Compound	Case	Method	Remark	Result
Y₂MoO₆(010) on top of cubic gallium nitride (110)	-	r2SCAN+rVV10	-	work of separation (WoS) 1.77 J m-2; shortest nearest-neighbour distance across the interface 1.86 Å; interface dipole Δ -0.65 eV
titanium hydride (101) on top of bismuth oxyfluoride (001)	-	r2SCAN+rVV10	-	shortest nearest-neighbour distance across the interface 2.21 Å; interface dipole Δ 0.80 eV
SrGd₂O₄(100)/Ca₃AsN(110) heterostructure	-	r2SCAN+rVV10 with HSE06 band edges	4f levels left out	valence band offset ΔEv (positive if lower in Ca₃AsN) -2.93 eV; conduction band offset ΔEc (positive if lower in Ca₃AsN) 0.53 eV
cubic cadmium selenide (110)/silver gallium telluride (110) heterostructure	-	r2SCAN+rVV10 with dielectric-dependent hybrid r2SCAN band edges	not checked against measurements	valence band offset ΔEv (positive if lower in AgGaTe₂) -1.07 eV; conduction band offset ΔEc (positive if lower in AgGaTe₂) -0.47 eV
CuAu(101)/Mo-terminated dimolybdenum boride (001) stack	-	r2SCAN+rVV10	-	interfacial cleavage energy 3.88 J m-2; min(W_sep, 2γ_metal) 2.81 J m-2; equilibrium contact angle 0 degrees; equilibrium interfacial distance d0 2.22 Å
titanium hydride (112) on top of SiGe(110)	-	r2SCAN+rVV10	-	shortest nearest-neighbour distance across the interface 2.48 Å; interface dipole Δ -1.85 eV
AlInP₂(100) [zincblende (110)]/zinc germanium arsenide (110) heterostructure	-	r2SCAN+rVV10	not checked against measurements	valence band offset ΔEv (positive if lower in ZnGeAs₂) -0.70 eV; conduction band offset ΔEc (positive if lower in ZnGeAs₂) 0.51 eV
indium arsenide/MgSe₁₋ₓTeₓ (x = 0.125) interface, pseudomorphic on InAs(110)	-	HSE06 + spin-orbit coupling	this method failed a lab check: barrier for electrons	conduction band offset ΔEc (positive if lower in InAs) 1.252 eV
interface between NiTa and hafnium silicate	-	r²SCAN	a learned potential made the glass; this method failed a lab check: effective work function on HfO₂	effective workfunction Φ_eff 4.291 eV
cubic hafnium oxide (110) on top of molybdenum(110)	-	r2SCAN+rVV10	an idealized interface; this method failed its lab check	inverse interface capacitance 1/Ci (ions frozen) -1.2 m²/F; EOT adder in the frozen-ion approximation -0.4 Å
indium phosphide (110)/cubic cadmium selenide (110) heterostructure	-	HSE	this method missed its lab check	conduction band offset ΔEc (positive if lower in CdSe) 0.41 eV
Fd-3m LuIr2(100) on I4/mmm TiAl3(112)	-	r2SCAN+rVV10	-	work of separation (WoS) 4.03 J m-2; shortest nearest-neighbour distance across the interface 2.41 Å; CPD 0.62 eV
Cu₃Sn(021) on top of antimony telluride (0001)	-	r2SCAN+rVV10	-	shortest nearest-neighbour distance across the interface 2.68 Å; interface dipole Δ 0.14 eV
silicon(111) contacted by cobalt disilicide, with S segregated at the interface	-	r2SCAN with HSE06 band edges	this method failed its lab check	n-type barrier height 0.13 eV; p-type barrier height 0.99 eV
4H-SiC(0001) contacted by calcium digermanide	-	r2SCAN with HSE06 band edges	this method failed its lab check	n-type barrier height 1.00 eV; p-type barrier height 2.14 eV
interface between PdW and alumina	-	r2SCAN with HSE06 band edges	a learned potential made the glass; doubtful	p-type barrier height 3.82 eV
diamond(001) contacted by nickel arsenide	-	r2SCAN with HSE06 band edges	this method failed its lab check	n-type barrier height 4.55 eV; p-type barrier height 0.74 eV
lutetium tantalate (010)/silicon diselenide (110) heterostructure	-	r2SCAN+rVV10 with HSE06 band edges	-	valence band offset ΔEv (positive if lower in SiSe₂) -2.22 eV; conduction band offset ΔEc (positive if lower in SiSe₂) 0.83 eV
AlInAs₂(112) [zincblende (110)]/cadmium tin arsenide (110) heterostructure, coincidence cell 3	-	r2SCAN+rVV10 with HSE06 band edges	not checked against measurements	valence band offset ΔEv (positive if lower in CdSnAs₂) -0.31 eV; conduction band offset ΔEc (positive if lower in CdSnAs₂) 0.89 eV
film of copper(110) on Bi₁₂GeO₂₀(110)	-	r2SCAN+rVV10 with HSE06 band edges	this method failed a lab check: a barrier's change between two metals on one substrate	p-type barrier height 2.32 eV
interstitial H at the NiSi(100)/Si(111) interface	1.3×10¹⁴ per cm²	r²SCAN	an idealized interface; this method failed its lab check	Schottky barrier height change for electrons relative to the clean interface 0.00 eV
I-42d CdGeAs2(101) on I-42d ZnSnAs2(101), fit 2	-	r2SCAN+rVV10 with dielectric-dependent hybrid r2SCAN band edges	not checked against measurements	valence band offset ΔEv (positive if lower in ZnSnAs₂) -0.05 eV; conduction band offset ΔEc (positive if lower in ZnSnAs₂) -0.22 eV
IrSi on Si(001), with segregated Ga	-	r2SCAN with HSE06 band edges	this method failed its lab check	n-type barrier height 0.70 eV; p-type barrier height 0.42 eV
copper tantalum sulfide (100)/CZTS(001) heterostructure	-	r2SCAN+rVV10 with HSE06 band edges	-	valence band offset ΔEv (positive if lower in Cu₂ZnSnS₄) -1.18 eV; conduction band offset ΔEc (positive if lower in Cu₂ZnSnS₄) 0.34 eV